1. Al₃Ru₄Ta (P4/mmm): DFT-r2SCAN magnetization M 0.0 μB per atom
2. CuPd₈Sb₂ (Immm): DFT-r2SCAN magnetization M 0.0 μB per atom
3. Tb₁₅P₁₄ (I4/m): DFT-r2SCAN (remark: 4f moments left out) magnetization M 0.0 μB per atom
4. LiB₂₀N₂₀ (P2/m): r²SCAN+D4 magnetization M 0.0 μB per atom
5. Sn₃TiF₁₂ (P1̄): DFT-r2SCAN magnetization M 0.0 μB per atom
6. PrCs₂Te₂I (P3̄m1): r²SCAN+rVV10 (remark: 4f moments left out) magnetization M 0.0 μB per atom
7. Mg16GeTe18 (P3): r²SCAN+rVV10 magnetization M 0.0 μB per atom
8. Ti₁₂Li₈B₃₂Cl (R3̄m): DFT-r2SCAN magnetization M 0.0 μB per atom
9. Ga₅IrTi (P4/mmm): DFT-r2SCAN magnetization M 0.0 μB per atom
10. Pt₄Fe₃Mo (P4/mmm): DFT-r2SCAN magnetization M 1.0 μB per atom
11. Cu₁₁IrNi₁₄Co₁₈ (R3m): DFT-r2SCAN (remark: the magnetic order is undecided) magnetization M 1.0 μB per atom
12. Ir₂Nb (P4/mcc): r²SCAN+rVV10 magnetization M 0.0 μB per atom